Simulation summary

Calculations on monolayer MoS₂ with an adsorbed Mn_5 cluster (adsorbed without reacting with the surface) with r²SCAN+rVV10 (remark: this method missed its lab check) yield an energy of the heaped or upright form less the flat-lying form of -0.43 eV.
Calculations on the reaction Al(CH3CH(CH2)CH3)Cl* → AlCl* + CH3CH(CH2)CH3* on Al-terminated RuAl(100) with rev-vdW-DF2 (remark: this method puts whole depositions too far uphill) yield a reaction energy (each species adsorbed separately) of 0.30 eV.